Simulation summary

| Formula | Symmetry | Case | Functional | Average nearest-neighbor distance ⟨d$_{NN}$⟩ [angstrom] | z$_{max}$ − z$_{min}$ of the atomic positions [angstrom] | Mean layer spacing [angstrom] |
|---|---|---|---|---|---|---|
| ordered AlSe$_{0.5}$S$_{0.5}$ | R3m, no. 160 | nanosheet, 4 ML | PBE+D3(BJ) | 2.385 | 28.79 | 7.989 |